Ag3TaTe4 (space group P-43m); r²SCAN+rVV10; calculated density: 6.57 g/cm^3; formation energy ΔE_cp relative to the most competing phases: 0 meV per atom; E_coh: 3.70 eV atom⁻¹
Al12Hf35N25 (space group C2/m); r2SCAN meta-GGA; calculated density: 11.67 g/cm^3; E_coh: 6.81 eV atom⁻¹; DOS at E_F: 0.247 per eV per atom
Ag2SiS3 (space group Cc); r²SCAN+rVV10; calculated density: 4.66 g/cm^3; formation energy ΔE_cp relative to the most competing phases: 1 meV per atom; E_coh: 3.86 eV atom⁻¹; vs lab value: Ag2SiS3 (monoclinic, P21/c): density 4.3988 g/cm³ (calculated from X-ray cell)
Ba₂Sb₇I (space group P2₁3); r2SCAN meta-GGA; calculated density: 5.49 g/cm^3; formation energy ΔE_cp relative to the most competing phases: 51 meV per atom; E_coh: 3.00 eV atom⁻¹
Ba9Ir2 (space group Im-3); r²SCAN+rVV10; calculated density: 4.75 g/cm^3; E_coh: 3.28 eV atom⁻¹; DOS at E_F: 1.087 per eV per atom
KIn₆SbAs₄Te₂ (space group P4̄m2); r2SCAN meta-GGA; calculated density: 5.24 g/cm^3; formation energy ΔE_cp relative to the most competing phases: 25 meV per atom; E_coh: 2.90 eV atom⁻¹
W₂Tc₆ZnSi₁₅ (space group I4mm); r2SCAN meta-GGA; calculated density: 7.64 g/cm^3; formation energy ΔE_cp relative to the most competing phases: 70 meV per atom; E_coh: 5.61 eV atom⁻¹; DOS at E_F: 0.33 per eV per atom
NaAlSi (space group P6₃/mmc); r2SCAN meta-GGA; calculated density: 1.85 g/cm^3; E_coh: 3.17 eV atom⁻¹